Calculated properties

compound	system	theory	remark	molecular adsorption energy (negative if bound) [eV]
bare W(110)	TaCl5 adsorbed on a full inhibitor layer of butanethiol (bound by BuSH → C4H9* + S* + ½ H2; 2.7 per nm²), 1.48 nm² cell	r2SCAN+rVV10	not checked against measurements; it binds more strongly between the inhibitors	-0.85
methylated a-SiO$_2$ representing SiOCH, with surface densities of 2.8 nm⁻² for Si-CH$_3$ and 1.4 nm⁻² for OH	(2,4-dimethylpentadienyl)(ethylcyclopentadienyl)ruthenium adsorbed on a full inhibitor layer of acetic acid (bound by AcOH + OH* → C2H3O2* + H2O; 0.7 per nm²), 1.45 nm² periodic slab model	r2SCAN+rVV10	not checked against measurements; one patch of a glass that a learned potential made; the slab may have a lower form	-0.67
bare Ru(0001)	dicarbonyl(cyclopentadienyl)(ethyl)ruthenium adsorbed on a full inhibitor layer of acetylacetone (enol) (bound by Hacac → C5H7O2* + ½ H2; 2.5 per nm²), 1.57 nm² cell	r2SCAN+rVV10	not checked against measurements	-0.81
amorphous Si3N4 with 4.3 NH2 and 4.3 NH per nm²	RuO4 adsorbed on a full inhibitor layer of CF3COOH (bound by CF3COOH + NH2* → C2O2F3* + NH3; 3.4 per nm²), 1.16 nm² cell	HSE06-D3(BJ)//r2SCAN+rVV10	not checked against measurements; one patch of a glass that a learned potential made; the slab has a lower form	-0.51
amorphous Al$_2$O$_3$ with 7.2 OH/nm²	Mo(C6H6)2 adsorbed on a full inhibitor layer of (dimethylamino)trimethylsilane (bound by SiMe3(NMe2) + H* → SiC3H9* + C2H7N; 2.7 per nm²), less one molecule per cell,, 1.11 nm² periodic slab model	optB88-vdW//r2SCAN+rVV10	not checked against measurements; a structure isn't fully relaxed; one patch of a glass that a learned potential made; the slab has a lower form	-1.18